First-principles data

A surface Al atom (bonded to 5 O, and to N of the adsorbate; 1.9 Å below the adsorbate-free surface's top heavy atom) beside intact adsorbed 1,2,4-triazole on a-Al2O3 (7.2 OH/nm²) (coverage 0.90 × 10¹⁴ cm⁻²) was studied in PBEsol ΔSCF on r2SCAN+rVV10 geometries (remark: one small patch, and a learned potential made the glass; the surface is metastable, as it has a lower form), where its core-level Al 2p3/2 binding-energy shift (relative to the substrate's own line) equals 0.48 eV.
An Al atom (in C3H8AlO2; bonded to 2 O, and to 2 O of the surface) of the adsorbed product of the step O-AlMe(OiPr)* + H2O → O-Al(OH)(OiPr)* + CH4 (earlier: AlMe2(OiPr) monomer binds at O-H and loses Me as CH4) on (101)-oriented α-cristobalite SiO2 with a single-silanol surface concentration of 4.9 × 10¹⁴ cm⁻² (coverage 0.61 × 10¹⁴ cm⁻²) was studied in PBEsol ΔSCF on r2SCAN+rVV10 geometries (remark: not checked against measurements; the product may have lower forms), where its core-level Al 2p3/2 binding-energy shift (relative to Al bonded to O and 2 C in gaseous AlMe2(OiPr)) equals 0.36 eV.
Within RPBE ΔSCF on r2SCAN+rVV10 geometries, an Al atom (bonded to 3 Cl, and to Ni of the surface) of intact adsorbed AlCl3 on bare NiAl(110) (coverage 1.08 per nm²) (remark: its lab check passed, but had no case like this) is found to have a core-level Al 2p3/2 binding-energy shift (relative to the substrate's own line) of 1.41 eV.
Within PBEsol ΔSCF on r2SCAN+rVV10 geometries, a surface Al atom (bonded to 6 Ru and 3 Al, and to 2 C and Cr of the adsorbate; 0.1 Å below the adsorbate-free surface's top heavy atom) beside reacted Cr(CO)6 (split into C5CrO5 (on Al and Ru) and CO (on Al and Ru)) on clean RuAl(110) (coverage 1.00 × 10¹⁴ cm⁻²) (remark: its lab check passed, but had no case like this; other products may be lower) is found to have a core-level Al 2p3/2 binding-energy shift (relative to the substrate's own line) of 0.64 eV.
Within HSE06 ΔSCF on r2SCAN+rVV10 geometries, a surface Al atom (bonded to 3 N and F; 1.8 Å below the adsorbate-free surface's top heavy atom) beside reacted AlCl3 (split into AlCl2 (on Al and F) and Cl (on Al)) on AlN(0001), with three F for every four top Al atoms (coverage 1.00 per nm²) (remark: its lab check passed, but had no case like this; the slab has an unscreened polarization field; the slab's own field lowers the top's lines by roughly 0.55 eV against the substrate's; other products may be lower) is found to have a core-level Al 2p3/2 binding-energy shift (relative to the substrate's own line) of 0.94 eV.
An Al atom (bonded to O and 2 C, and to 2 Ir of the surface) of intact adsorbed AlMe2(OiPr) on bare Ir(111) (coverage 0.98 per nm²) was studied in PBEsol ΔSCF on r2SCAN+rVV10 geometries (remark: not checked against measurements; partly dissociated, with a bond stretched by over 18%), where its core-level Al 2p3/2 binding-energy shift (relative to Al bonded to O and 2 C in gaseous AlMe2(OiPr), after adding the adsorbate-free surface's work function) equals -0.90 eV.